Computed values

hybrid DFT (HSE06) run on SrNb6Sn6 (P6/mmm, No. 191), neutral Sr-on-Sn antisite (site 3 of 3), 26-atom supercell, elemental reference states (remark: doubtful: it includes the strain energy of another functional's geometry) finished: formation energy E_f = 1.46 eV
hybrid DFT (HSE06) run on YRh2Sn (P6_3/mmc, No. 194), neutral Y vacancy, 32-atom supercell, elemental reference states (remark: doubtful: it includes the strain energy of another functional's geometry) finished: formation energy E_f = 4.88 eV
SCAN+rVV10 run on NaBa4CuC2O10 (I-42m, No. 121), neutral O self-interstitial, 36-atom supercell, elemental reference states (remark: doubtful: it includes the strain energy of another functional's geometry) finished: formation energy E_f = 0.81 eV
DFT (r2SCAN) run on ZrRuAl (P31m, No. 157), neutral Al vacancy, 27-atom supercell, elemental reference states finished: formation energy E_f = 2.80 eV
hybrid DFT (HSE06) run on Ca6InO8 (Fm-3m, No. 225), neutral O vacancy (6-fold site), 30-atom supercell, elemental reference states (remark: doubtful: it includes the strain energy of another functional's geometry) finished: formation energy E_f = 1.53 eV
MACE-MPA-0 (machine-learned potential) run on HfZr2O (Pnna, No. 52), neutral Hf vacancy, 32-atom supercell, elemental reference states finished: formation energy E_f = 2.56 eV
DFT (r2SCAN) run on NiIn2Te4 (I-4), neutral In vacancy (site 2 of 2), 35-atom cell, from the pure elements finished: formation energy E_f = 1.74 eV
DFT (r2SCAN) run on Au5In (P2/m), neutral In-on-Au antisite (site 2 of 3), 36-atom cell, Au-rich finished: formation energy E_f = 0.22 eV
MACE-MPA-0 (machine-learned potential) run on MgCu6Al (P-6m2, No. 187), neutral Mg-on-Cu antisite (site 2 of 2), 24-atom supercell, elemental reference states finished: formation energy E_f = 0.36 eV
DFT (LDA) run on ScCuSnS3 (P21/m), neutral He interstitial, 36-atom cell, from the pure elements (remark: doubtful: it includes the strain energy of another functional's geometry) finished: formation energy E_f = 0.37 eV
PET-OMat-S (machine-learned potential) run on Y2Pd6B (Fm-3m, No. 225), neutral Pd-on-Y antisite, 36-atom supercell, elemental reference states finished: formation energy E_f = 2.42 eV
DFT (r2SCAN) run on Pt11Al5 (P2/m, No. 10), neutral Pt vacancy (site 5 of 7), Pt-rich case, periodic cell with 32 atoms finished: formation energy E_f = 1.80 eV
PET-OMat-S (machine-learned potential) run on Sr2In3 (Fdd2, No. 43), neutral Sr vacancy, In-rich case, periodic cell with 30 atoms finished: formation energy E_f = 1.08 eV
PET-MAD-S 1.6 (machine-learned potential) run on In4Al3As7 (Imm2), neutral In vacancy (site 1 of 2), 28-atom cell, from the pure elements finished: formation energy E_f = 3.94 eV
DFT (LDA) run on In7AlP7As (Pm, No. 6), neutral P vacancy (site 2 of 7), 32-atom supercell, elemental reference states (remark: doubtful: it includes the strain energy of another functional's geometry) finished: formation energy E_f = 2.43 eV
DFT (PBEsol) run on Y8As4PSe3 (R-3m), neutral As-on-Se antisite, 32-atom cell, from the pure elements finished: formation energy E_f = 0.66 eV